Within PBEsol, WCuAl$_4$ (Cmme, #67) is found to have a crystal density of 6.082 g/cm3, an average nearest-neighbor distance of 2.566 Å, a lattice constant a of 5.052 Å, a unit-cell edge length b of 8.942 Å, a c-axis lattice parameter of 8.589 Å and an average distance from the W site to its 2 nearest neighbors of 2.526 Å. Within HSE06, GeSi$_2$O$_6$ (C222, #21) is found to have a theoretical lowest direct band-gap energy E$_{dir}$ of 6.454 eV. Ag$_6$AsPS$_6$ (R3, #146) was studied in r²SCAN, where its theoretical band gap equals 1.40 eV. Within r²SCAN, rutile TiO$_2$ (P4$_2$/mnm, #136) is found to have a hole effective mass m$_h$* harmonically averaged over directions of 2.563 m_0. Measurements on TiO2 (anatase, I41/amd) find a hole mass of 0.8 m_e (298 K). Within PBEsol, Lu$_3$Sc$_2$N$_5$ (R$\bar{3}$m, #166) is found to have a V/N of 12.3 Å^3/atom. Within PBEsol, a 2D form of Sb$_2$Se$_3$ is found to have a theoretical lowest direct band-gap energy E$_{dir}$ of 0.837 eV. Mn2FeCo (P4/mmm) was studied in LDA, where its magnetization M equals 1.71 Bohr magnetons per atom. ordered W$_{0.5}$Mo$_{0.5}$ (Pmm2, #25) (uniaxial strain ∥ [010]: -1.2%) was studied in PBEsol (remark: doubtful), where its E(ε) − E(0) equals 2.246 meV/atom. Si3Ge2Sn (P3m1) (+3.6% biaxial strain in the (0001) plane, other dimensions held) was studied in LDA, where its E(ε) − E(0) equals 31.74 meV/atom and its average in-plane stress (tensile positive) equals 5.766 GPa. tetragonal perovskite PbTiO$_3$ ((110) in-plane biaxial strain of -3.6%, no out-of-plane cell relaxation) was studied in PET-MAD-S 1.6 (machine-learned potential) (remark: doubtful: it relaxed to a cell whose proportions differ from the given one's by over 8%), where its E(ε) − E(0) equals 24.86 meV/atom and its average in-plane stress (tensile positive) equals -9.351 GPa. LaSi2TaO8 (I-4m2) was studied in MACE-MPA-0 (machine-learned potential), where its arithmetic mean of the Voigt and Reuss shear moduli equals 68.92 GPa, its aggregate Young's modulus Y (VRH) equals 183.2 GPa, its single-crystal elastic constant C11 equals 314.2 GPa, its single-crystal elastic constant C12 equals 57.01 GPa, its single-crystal elastic constant C13 equals 123.6 GPa and its single-crystal elastic constant C33 equals 414.5 GPa. Within r²SCAN, Cs$_4$CdNi$_3$F$_{12}$ (R$\bar{3}$m, #166) (remark: doubtful) is found to have an effective mass of electrons of 7.09 m_0. Within WC, ordered Ge$_{0.5}$Si$_{2.5}$N$_4$ (R$\bar{3}$m, #166) (remark: doubtful: it includes the strain energy of another functional's geometry) is found to have a formation enthalpy of -0.88 eV/atom. 2H-SiC (P6$_3$mc, #186) (input structure: wurtzite (B4)) was studied in GFN1-xTB (tight binding), where its E − E(R3m) equals -631.8 meV/atom. Within LDA, AlB$_2$N$_3$ (P$\bar{6}$m2, #187) (remark: doubtful: it includes the strain energy of another functional's geometry) is found to have a formation enthalpy of -0.97 eV/atom. Within HSEsol, TiSi$_2$O$_6$ (C2, #5) (under biaxial strain of +0.75% in the (001) plane) is found to have a theoretical band gap of 5.89 eV.